We ran RPBE + transition-state theory with r2SCAN vibrations on a surface Zr vacancy on Al/Zr-terminated ZrAl(001) (CrB structure) (bulk-truncated surface) (remark: the same calculation in r2SCAN missed its lab check on pure metals' adatoms; its lowest form is Al vacancy plus Al on Zr's site; uses lower magnetic states in which it wasn't relaxed; this ideal face wouldn't be stable in equilibrium) and found that its log10 of the defect diffusivity along [100] in cm²/s at 300 °C is -17.5, its log10 of the surface-layer thickness–diffusivity product for mass transport (δD, cm^3 s^-1), 100 °C, along [100], at exact stoichiometry is -43.5, its log10 of the surface-layer thickness–diffusivity product for mass transport (δD, cm^3 s^-1), 300 °C, along [100], at exact stoichiometry is -31.4 and its log10 of the surface-layer thickness–diffusivity product for mass transport (δD, cm^3 s^-1), 400 °C, along [100], at exact stoichiometry is -28.0.

When the third transition state in the aqueous cleavage of the Si-O bond of Si(OSiH3)2(OH)-OSiH3 (a cluster model of SiO2) by NH3 (3 further explicit waters, etchant at 1 mol/L, associative path; at this point: 2 H transfers) is calculated with B3LYP-D4/C-PCM, the Si–O_LG distance (LG: leaving group) is 1.749 angstrom and the imag. freq. (abs. value) is 467 cm-1.

When the Si–vacancy complex (Si_{Hf}–V_{O}) in baddeleyite-type hafnia (charge -1, spin 1/2, on the O site with 3 Hf at a mean 2.08 Å, about C1 symmetry, nucleus: O with 1 Si at 1.74 Å and 2 Hf at 2.09 to 2.13 Å, 1.74 Å from the atom with the most spin) is calculated with DD-PBE0 on HSE06 geometries (remark: the sign means little, as η is near 1), the ¹⁷O quadrupole coupling constant is -2.60 MHz.

We ran rev-vdW-DF2 on a 6-atom copper cluster supported on monolayer HfS2 in the 1T phase (unreacted with the surface) (remark: the same calculation in r2SCAN+rVV10 missed its lab check; the flat form isn't level) and found that its energy of the heaped or upright form less the flat-lying form is -0.28 eV.

We ran HSE06 ΔSCF on r2SCAN geometries on Sb at the In position (Sb_{In}) in indium phosphide (charge 0, atom: P with 3 In at 2.57 Å and 1 Sb at 2.65 Å, 2.7 Å from the defect) (remark: such values missed their lab check, which had only other elements; one k-point can split like atoms by about 0.3 eV) and found that its P 2p core-level shift relative to the perfect crystal is -0.11 eV.

We ran HSE06 on wurtzite Ga0.75Sc0.25N with Gd on 4.17% of the cation sites (stress-free, one quasi-random Ga34Sc12Gd2N48 cell) (remark: not checked against measurements) and found that its static dielectric constant perpendicular to c at fixed strain is 10.35 and its static dielectric tensor component ε33 at fixed strain is 12.70.

We ran HSE06 on r2SCAN geometries on an In atom (bonded to 5 O; 3.45 Å from the defect) at interstitial H (charge +1; as a hydroxyl; nearest metals Ga at 2.3 Å, Ga at 2.5 Å, In at 3.2 Å, Ga at 3.4 Å and In at 3.5 Å) in a-InGaZnO4 (cooling rate 270 K/ps) (remark: such values missed their lab check, which had only other elements; a learned potential made the glass; includes a lasting rearrangement of the glass) and found that its C_Q (e²qQ/h) of ¹¹⁵In is 77 MHz.

When the gas-phase dissociative ionization e⁻ + FeCp(SiH3)(CO) → FeCp(SiH3)⁺ (rearranged) + CO + 2 e⁻ is calculated with r2SCAN-D4//ωB97X-D3(BJ) (remark: not checked against measurements), the thermodynamic threshold (T = 0 K) is 8.90 eV.